{"compound": "melt-quenched amorphous InGaZnO4 (quench rate 3 K/ps)", "system": "O atom (of a hydroxyl; neighbours In at 2.19 Å (which has 6 O), In at 2.21 Å (6 O), In at 2.26 Å (6 O); H at 1.021 Å; 1.02 Å from the defect) at interstitial H (charge +1; as a hydroxyl; nearest metals Ga at 2.5 Å, Ga at 2.6 Å, In at 2.6 Å, In at 2.7 Å and In at 2.7 Å)", "method": "HSE06 ΔSCF on r2SCAN geometries", "remark": "a learned potential made the glass; without the cell's charged background, about 0.2 eV higher per unit of positive charge", "O 1s chemical shift in binding energy, referenced to the average of all O sites in the defect-free film [eV]": 0.75}
{"compound": "the reaction SiCl2* → SiCl* + Cl* on Ru(0001) precovered with 15.7 Si per nm²", "system": "1.02 nm² cell", "method": "rev-vdW-DF2", "remark": "this method missed its lab check on clean surfaces' barriers; the layer is metastable", "activation barrier relative to the adsorbed reactant [eV]": 0.28, "E_a of the reverse step, with the products adsorbed apart as the reference [eV]": 0.47, "E_TS relative to the gas-phase reactant [eV]": -1.86, "E_TS(covered) − E_TS(clean), both relative to the gas phase [eV]": 1.41}